Computed values

When a (110) slab of chalcopyrite AgGaS2 (16.0 Å film) is calculated with PBEsol, the γ_surf is 0.42 J/m2. We ran PBEsol on the (100) surface of Mg4NiO5 (C2/m) (4.3 Å film) and found that its γ_surf is 3.08 J/m2. When substitutional As on the P site (site 1 of 2) in La5P4S (C2/m) (1 in 12) is calculated with HSE06, the substitution energy is 0.02 eV. We ran r2SCAN+D3(BJ) on CuS2C2O6F6 (P-1) and found that its hole effective mass mh* harmonically averaged over directions is 3.748 m₀ and its maximum site-projected spin moment is 0.756 μ_B. When CaLaAgTe3 (P21/m) is calculated with PBEsol, the Voigt–Reuss–Hill shear modulus is 21.73 GPa, the Young's modulus E in the Hill approximation is 55.17 GPa, the Poisson's ratio (Hill) is 0.269, the longitudinal sound velocity vl (polycrystalline) is 3.350 km s⁻¹, the aggregate shear-wave velocity VS is 1.882 km s⁻¹ and the ΘD (elastic) is 200.2 K. We ran LDA on W2S3Te (C2/m) and found that its theoretical minimum direct band gap is 1.317 eV. We ran r²SCAN on Nb6FeRu (Pm-3) and found that its unit-cell edge length a is 5.098 Å, its mass density is 8.954 g/cm3, its average nearest-neighbor distance is 2.611 Å and its average distance between Ru and its 12 nearest neighbours is 2.854 Å. When K2AgCoH6 (P-3m1) is calculated with HSE06, the theoretical largest energy gap near the Fermi level is 3.375 eV and the theoretical energy gap between occupied and unoccupied states is 3.375 eV. We ran HSE06 on substitutional Sc on the La site in pyrochlore La2Zr2O7 (1 in 8) and found that its unit-cell edge length a is 10.74 Å and its per-atom volume change ΔV/V0 is -1.111 %. We ran HSE06 on substitutional I on the Te site in NiIn2Te4 (I-4) (1 in 20) and found that its D(E) averaged from about 0.4 eV below to about 0.4 eV above EF is 0.035 states/eV per atom, its spin polarisation of the electronic states near the Fermi level is -84.80 %, its total spin moment per cell is 9 μ_B and its maximum site-projected spin moment is 1.533 μ_B. We ran r2SCAN+D3(BJ) on UNI (P4/nmm) and found that its formation energy per atom is -1.75 eV/atom. We ran HSE06 on a (100) slab of RbLiWO4 (I-4) (14.4 Å film) and found that its EA is 1.99 eV. When a (010) slab of PdNi3 (C2/m) (6.4 Å film) is calculated with MEAM (force field), the γ_surf is 1.84 J/m2. When Al7PAs6 (Cm) is calculated with r²SCAN, the theoretical largest energy gap near the Fermi level is 1.797 eV and the theoretical energy gap between occupied and unoccupied states is 1.797 eV. We ran HSE06 on substitutional Se on the Sn site in α-SnS (Pnma) (1 in 16) and found that its theoretical largest energy gap near the Fermi level is 1.455 eV and its theoretical energy gap between occupied and unoccupied states is 1.455 eV. Experiment gives undoped SnS (Pnma) a band gap of 1.1 eV. When Nb2Ir9Rh (P4/mmm) is calculated with vdW-DF3-opt1 (remark: doubtful: it includes the strain energy of another functional's geometry), the formation energy per atom is -0.39 eV/atom. When Sc2AlN3 (P21/m) is calculated with r²SCAN (remark: doubtful), the effective mass of electrons is 0.34 m₀. When an isolated sheet of NaCN4H3O (Pmma) (2 layers) is calculated with MS1, the ionization potential (IP) is 6.76 eV. We ran HSE06 on the (111) surface of Ba2MgH6 (Fm-3m) (13.8 Å film) and found that its EA is 0.78 eV. We ran PBEsol on substitutional Fe on the Ir site (site 2 of 2) in VCrIr6 (P-6m2) (1 in 18) and found that its substitution energy is 0.30 eV. We ran PBEsol on Mg8SiGe3O16 (Pm) and found that its hole effective mass mh* harmonically averaged over directions is 2.152 m₀ and its ΔE_mix vs. Pnma Mg2SiO4 and Pnma Mg2GeO4 is 2.261 meV/atom. When a (001) slab of Li2O (P42/mnm) (18.4 Å film) is calculated with optB88-vdW (remark: doubtful: it includes the strain energy of another functional's geometry), the γ_surf is 1.40 J/m2. We ran HSE06 on Ca3Y3P3Te2S (Cm) and found that its formation energy per atom is -1.81 eV/atom. When a neutral Rh vacancy in Ti4RhPd (P4/mmm) (54-atom cell, from the pure elements) is calculated with rev-vdW-DF2 (remark: doubtful: it includes the strain energy of another functional's geometry), the E_f is 2.67 eV. When Te substituting for S (site 3 of 5) in MgZn7S5Se3 (Cm) (1 in 10) is calculated with r2SCAN-L (remark: doubtful: it includes the strain energy of another functional's geometry), the substitution energy is 1.08 eV. When Sr8BiSb2AsBr4 (Pm) is calculated with r²SCAN, the formation energy per atom is -1.75 eV/atom. When neutral Al on the Pt site in Co2PtNiAl4 (R-3m) (32-atom cell) is calculated with TM, the D(E) averaged from about 0.4 eV below to about 0.4 eV above EF is 0.380 states/eV per atom, the spin polarisation of the electronic states near the Fermi level is -10.14 % and the maximum site-projected spin moment is 1.021 μ_B. We ran LDA on substitutional Rh on the Mg site in MgO (1 in 27) and found that its total spin moment per cell is 1 μ_B and its maximum site-projected spin moment is 0.724 μ_B. We ran PBEsol on a (101) slab of MnCo5 (P4/mmm) (11.9 Å film) (remark: doubtful) and found that its E_vac − EF is 4.61 eV. We ran r2SCAN+SOC on a (111) slab of La6In2N (Fm-3m) (17.5 Å film) and found that its E_vac − EF is 3.02 eV. We ran PBEsol+SOC on substitutional B on the Te site in NaCl-type GaTe (12.5% B) and found that its D(E) averaged from about 0.4 eV below to about 0.4 eV above EF is 0.321 states/eV per atom. We ran BEEF-vdW on Ir3Rh3Pt (R-3) and found that its D(E) averaged from about 0.4 eV below to about 0.4 eV above EF is 1.235 states/eV per atom.